## SrCaNI (space group P-6m2), P3m1 order with 0% unlike pairs
PET-OMat-S (machine-learned potential) results
ΔE relative to the P63mc configuration: 1.391 meV per atom